When solid Sn(C4H9)2(C4H6S2) (C4H9 has SMILES [CH2-]CCC, C4H6S2 has SMILES CC([S-])=C(C)[S-]) (molecular solid, space group: P-1, formula units per primitive cell: 4) is calculated with rev-vdW-DF2, the mean r(Sn–S) is 2.498 Å, the mean r(Sn–C) is 2.179 Å, the shortest S···H contact between neighbouring molecules is 2.71 Å, the closest approach of sulfur atoms in different molecules is 3.42 Å, the closest approach of hydrogen atoms in different molecules is 2.07 Å and the shortest Sn···S contact between neighbouring molecules is 3.01 Å. When the (O_{i}–O_{i}) defect complex in zinc-blende Si0.5Ge0.5 (an ordered alloy, charge 0, atom: O with 1 Si at 1.61 Å and 1 Ge at 1.82 Å, part of the defect) is calculated with r2SCAN ΔSCF (remark: such values missed their lab check; one k-point can split like atoms by about 0.3 eV), the ΔE_B(O 1s) relative to O_i (q = 0) is 0.21 eV, the O 1s BE shift due to initial-state effects, relative to the O_i defect at q = 0 is 0.21 eV and the final-state contribution to the O 1s core-level shift relative to interstitial O in charge state 0 is 0.00 eV. We ran r2SCAN+rVV10 on the reaction O-H* + Ru(chd)(CO)3 → O-Ru(CO)3(chd·H)* (Ru(chd)(CO)3 = tricarbonyl(1,3-cyclohexadiene)ruthenium) on OH- and NH-terminated β-Si3N4(0001) (6.0 OH/nm², 6.0 NH/nm²) (lateral cell area: 1.50 nm²) (remark: the slab has a lower form) and found that its length of the new H-C bond in the product is 1.09 Å and its length of the new Ru-O bond in the product is 2.20 Å. We ran HSE06 on interstitial O in amorphous In-Ga-Zn oxide (In:Ga:Zn = 1:1:4) (at a site where it rests at charge 0 as a peroxide ion, with O bonded to Ga at 1.87 Å, Zn at 2.01 Å, and O bonded to In at 2.10 Å, Ga at 2.16 Å, Fermi level at the conduction band minimum, against ½O2) (remark: a learned potential made the glass; not checked against measurements, and a related check on crystals missed; one site in one model; includes a lasting rearrangement of the glass) and found that its E_form, charge state 0 is 1.27 eV and its E_form, charge state -2 is -1.94 eV. When one gallium atom incorporated on the cobalt sublattice of CoSi at 0.1 Å below the Co/Si-terminated (100) face is calculated with rev-vdW-DF2 (remark: this method missed its lab check on pure metals), the segregation energy relative to the equivalent site 4.3 Å below the surface (negative if this site is favored) is -2.20 eV. We ran LDA on r2SCAN+rVV10 geometries on Hf-for-Al substitution at the (10-10) 180° domain wall of wurtzite-structure AlN (IDB* (zigzag), biaxial (0001) strain of +2%, defect charge state +1, areal density on the wall 1/(93 Å²), wall motion with no bowing or kinks allowed) (remark: not checked against measurements; uncorrected for its images' field, which can attract the wall) and found that its energy barrier for the domain wall to step through the defect in the easier direction is 2.114 eV, its energy barrier for the domain wall to step through the defect in the harder direction is 2.156 eV, its overall energy barrier for the domain wall to pass the defect, easier direction is 2.447 eV and its maximum cumulative energy rise as the domain wall passes the defect, harder direction is 2.490 eV. When the reaction O-H* + O-GaMe2* → (O)2GaMe* + CH4 (later ligand exchange; following O-H* + GaMe3 → O-GaMe2* + CH4; the grafted Ga is bonded to one O and one OH of the surface) on OH-terminated β-Ga2O3(010) with 5.8 terminal OH/nm² plus 5.8 bridging OH/nm² (1.37 nm² slab cell) is calculated with transition-state theory on rev-vdW-DF2//r2SCAN+rVV10 (remark: r2SCAN+rVV10 missed its lab check on barriers), the common logarithm of the reaction rate constant over the barrier (s⁻¹) at T = 100 °C is 4.8, the common logarithm of the reaction rate constant over the barrier (s⁻¹) at T = 200 °C is 6.7, the common logarithm of the reaction rate constant over the barrier (s⁻¹) at T = 300 °C is 7.9 and the common logarithm of the reaction rate constant over the barrier (s⁻¹) at T = 400 °C is 8.8. When the gas-phase reaction Al(NMe2)3 → Al(NMe2)2 + NMe2 is calculated with a collision-limit estimate on ωB97M-V//PBE0-D3(BJ) (remark: not checked against measurements), the log₁₀ of the upper-bound high-pressure-limit rate coefficient in s⁻¹ at 200 °C is -23.3, the log₁₀ of the upper-bound high-pressure-limit rate coefficient in s⁻¹ at 300 °C is -15.7 and the log₁₀ of the upper-bound high-pressure-limit rate coefficient in s⁻¹ at 400 °C is -10.3.